First-principles data

## In2Si2O7 (indium pyrosilicate) (C2/m, #12), temperature: 500
DFT (r2SCAN) results
r2SCAN-BTE phonon thermal conductivity at 500 K, maximised over all directions: 5.97 W/mK
lattice contribution to the thermal conductivity at 500 K (directional average, single isotope per element, r2SCAN + BTE): 5.30 W/mK
four-phonon contribution to the total scattering rate of heat-carrying phonons at 500 K (BTE, r2SCAN): 16.2 %
thermal-conductivity-weighted median phonon mean free path at 500 K from r2SCAN BTE calculations: 28.0 nm
r2SCAN phonon thermal conductivity in the a direction at 500 K from Boltzmann transport theory: 5.29 W/mK
κ_ph(500 K) parallel to b from the Peierls–Boltzmann equation at the r²SCAN level: 4.63 W/mK